r²SCAN+SOC predicts that a substitutional W impurity at the Mo site (W_Mo) in Mo₂GaC MAX phase (on 1 of 16 sublattice sites) has a density of states within about 0.4 eV of the Fermi level of 0.553 states/eV per atom. vdW-DF-C09 gives neutral Ga on the Al site (Ga_Al) in orthorhombic Ru₃GaAl₂ in No. 65 (24-atom supercell, elemental reference states) (remark: doubtful: it includes the strain energy of another functional's geometry) a formation energy of 0.69 eV.